First-principles data

Calculations on CuAu-I-type GaSb0.5As0.5 with DFT-HSE06 yield a ΔHf of -0.32 eV per atom.